DFT results

compound	system	functional	remark	stable charge state at the VBM of amorphous Al2O3 [e]	stable charge state at the CBM of amorphous Al2O3 [e]
near-interface oxygen vacancy in a-Al2O3/a-SiO2	5.9 Å deep in the a-SiO2 layer measured from interface 2, bonded to 2 Si	HISS	one site in one model; shallow levels aren't counted	2	0.00